DFT results

At the HSE06 level, SnO2 [P42/nmc] shows a calculated min. direct gap of 2.334 eV. Measurements on SnO2 (P42/mnm) find a band gap of 3.6 eV (bulk).
According to LDA, P substituting for Si (site 3 of 4) in 8H-SiC [P63mc] (12.5% P) has a calculated energy of the lowest unoccupied state relative to the highest occupied state of 0.000 eV.
At the SevenNet-l3i5 (machine-learned potential) level, a Ti$_\text{Bi}$ center in BiAgCs$_2$Cl$_6$ double perovskite [Fm$\bar{3}$m] (substitution level 1/4) shows a substitution energy of -2.41 eV.
At the PET-OMat-S (machine-learned potential) level, Cd2Hg2SeTe3 [P3m1] shows a compression modulus of 35 GPa.
At the PBE+D3(BJ) level, the (110) surface plane of chalcopyrite GaAgS$_2$ (film thickness 12.0 Å) (remark: doubtful: it includes the strain energy of another functional's geometry) shows a γ$_{surf}$ of 0.62 J/m².
At the r2SCANh+D4 level, In3Ga9Te2SeS9 [P31m] (remark: doubtful: it includes the strain energy of another functional's geometry) shows an excess enthalpy over a mechanical mixture of P3m1 InGa$_3$SeS$_3$ and P3m1 InGa$_3$TeS$_3$ of -3.321 meV per atom.
At the PBEsol+D3 level, a P$_\text{S}$ center in hexagonal GaS (substitution level 1/16) (remark: doubtful: the moment doesn't fit the electron count, so bands are partly filled on this k-mesh) shows a net spin magnetisation per cell of 0.556 μ_B and a largest atomic spin magnetic moment of 0.055 μ_B.
At the PBEsol level, a V$_\text{Ru}^{0}$ center (site 2 of 2) in hexagonal ordered W$_{0.5}$Mo$_{0.5}$Ru$_3$ [P$\bar{6}$m2] (24-atom supercell) shows an avg. 1NN radial relaxation around the defect (+ outward, − inward) of -0.013 Å and a maximum atomic displacement in the host lattice of 0.041 Å.
At the HSE06@PBE level, the (11$\bar{2}$0) surface plane of rhombohedral ordered Sn$_{0.5}$Ge$_{0.5}$S$_{0.5}$Te$_{0.5}$ [R3m] (film thickness 8.2 Å) shows an ionisation energy of 4.87 eV.
At the LDA level, orthorhombic TaScLi$_2$ [Pmm2] shows a near-Fermi-level density of states (DOS, window half-width ≈ 0.4 eV) of 0.779 states/eV per atom, a Voigt–Reuss–Hill shear modulus of 15.95 GPa and a VRH-averaged elastic modulus E of 43.94 GPa.
At the PBE level, a V$_\text{As}^{0}$ center (site 2 of 3) in monoclinic ordered InP$_{0.4}$As$_{0.6}$ [Cm] (30-atom supercell) (remark: doubtful: the moment doesn't fit the electron count, so bands are partly filled on this k-mesh) shows a net spin magnetisation per cell of 0.804 μ_B and a largest atomic spin magnetic moment of 0.079 μ_B.
At the PBEsol level, the (001) surface plane of r-Al$_2$Ti (film thickness 12.1 Å) shows a γ$_{surf}$ of 1.76 J/m².
At the PBEsol level, the (10$\bar{1}$0) surface plane of trigonal W$_2$Nb [P$\bar{3}$m1] (film thickness 11.7 Å) shows a workfunction of 4.28 eV.
According to r2SCAN, the (001) surface plane of orthorhombic PdTh [Pnma] (film thickness 11.6 Å) has a γ$_{surf}$ of 1.45 J/m².
According to PBE, the (001) surface plane of monoclinic Al$_4$Cu [C2/m] (film thickness 17.8 Å) has an average nearest-neighbour interatomic distance of 2.652 Å, a film thickness (nucleus to nucleus) of 16.12 Å and a shortest interatomic distance of 2.610 Å.
According to LAK, a Si$_\text{W}^{0}$ center in orthorhombic W$_2$TaSi$_6$ [Fmmm] (27-atom supercell, referenced to the pure elements) (remark: doubtful: it includes the strain energy of another functional's geometry) has a formation energy of 4.40 eV.